DFT results

formula	space group	theory	remark	distance to the convex hull [meV per atom]	density ρ [g/cm^3]	heat of formation with spin-orbit effects included [eV per atom]	observed
orthorhombic Dy1 I1 S1	Pmmn	r2SCAN+rVV10	4f levels left out	0.0	5.26	-2.064	Dy1 I1 S1 (hexagonal): density 5.23 g/cm³ (X-ray density)